Simulation summary

Ga3In3S2Te4 (Cm, #8), Zn_Ga center (site 2 of 3), 1 of 9 replaced; OFR2 (remark: doubtful: it includes the strain energy of another functional's geometry); substitution energy 0.72 eV
ordered LaAu2Ga1.5Al0.5 (C222, #21), Ag_Au center (site 2 of 3), 1 of 12 replaced; GGA-PBEsol; substitution energy 0.56 eV